Calculated properties

Li3VO4 (space group P2/c) by PBEsol → hole mass (harmonic mean over directions) 1.341 m_e
γ-InSe (space group R3m), Li substituting for Se (site 1 of 2), 1 in 14 by rVV10 → calculated widest gap near the Fermi level 0.491 eV, calculated gap between filled and empty levels 0.000 eV; vs experiment: undoped InSe (γ, R3m): band gap = 1.25 eV (single crystal, 298 K, PL peak energy, exfoliated multilayer flake about 20 nm thick, photoluminescence)
monoclinic Nb6C5 (space group C2/m), Pb_Nb (site 2 of 2), sublattice concentration 1/18 by r2SCAN+SOC (remark: doubtful: it includes the strain energy of another functional's geometry) → substitution energy 7.02 eV
TaNb2WSe8 (space group Pmm2), neutral Ta interstitial, 24-atom cell, from the pure elements by vdW-DF-cx (remark: doubtful: it includes the strain energy of another functional's geometry) → formation energy -0.02 eV